Crystal & Symmetry & Theory & Result \\
\hline
Cd2Hg2SeTe3 & R3m & r²SCAN & frequency of the lowest Γ-point optical mode (negative values denote imaginary frequencies) 16.58 1/cm \\
Ga2InS3Sc6 & C2/m & r²SCAN & average distance from In to its 6 nearest neighbors 2.928 Å; average distance from Ga to its 6 nearest neighbors 2.871 Å \\